Simulation summary

With DFT (PBEsol), we obtain for TaWTiC3 (R3) a ΔH_f of -0.19 eV per atom.